Simulation summary

Crystal & Symmetry & Method & Result \\
\hline
monoclinic Sc4Zn2Ga5 & P2/m & r2SCAN & avg. Bader vol. (Sc) 11.9 Å3; avg. Bader vol. (Zn) 19.1 Å3; avg. Bader vol. (Ga) 22.3 Å3 \\
orthorhombic BaSrCaWO6 & P222 & r2SCAN & avg. Bader vol. (Ba) 22.5 Å3; avg. Bader vol. (Sr) 17.2 Å3; avg. Bader vol. (Ca) 10.9 Å3; avg. Bader vol. (W) 8.5 Å3; avg. Bader vol. (O) 14.1 Å3 \\
tetragonal Sn2BiTe & I4_1/amd & r2SCAN+rVV10 & avg. Bader vol. (Sn) 26.9 Å3; avg. Bader vol. (Bi) 34.3 Å3; avg. Bader vol. (Te) 36.1 Å3 \\
cubic V2RuGa & F-43m & r2SCAN & avg. Bader vol. (V) 10.9 Å3; avg. Bader vol. (Ru) 19.3 Å3; avg. Bader vol. (Ga) 13.7 Å3 \\